r2SCAN meta-GGA gives N on Si's site next to a vacancy of Si in diamond cubic Si in Fd-3m (in its lowest form at each charge) a relaxation volume (charge +1, Fermi level at the valence band top) of -27.9 Å³, a relaxation volume (charge +1, Fermi level at the conduction band bottom) of -30.7 Å³, a slope of the formation energy with tensile biaxial strain in the (001) plane (charge +1, Fermi level at the valence band top) of 214 meV/%, a slope of the formation energy with tensile strain under uniaxial stress along [110] (charge +1, Fermi level at the valence band top, minimum over orientations) of 3 meV/% and a slope of the formation energy with tensile strain under uniaxial stress along [110] (charge +1, Fermi level at the valence band top, maximum over orientations) of 197 meV/%.
r2SCAN meta-GGA predicts that a nearest-neighbor N_{O}–V_{O} pair in wurtzite ZnO (in its lowest form at each charge) (remark: not checked against measurements) has a relaxation volume (charge -1, Fermi level at the valence band top) of -8.4 Å³, a relaxation volume (charge -1, Fermi level at the conduction band bottom) of -10.1 Å³, a slope of the formation energy with tensile biaxial strain in the (001) plane (charge -1, Fermi level at the valence band top) of 99 meV/%, a slope of the formation energy with tensile strain under uniaxial stress along [100] (charge -1, Fermi level at the valence band top, minimum over orientations) of 23 meV/% and a slope of the formation energy with tensile strain under uniaxial stress along [100] (charge -1, Fermi level at the valence band top, maximum over orientations) of 32 meV/%.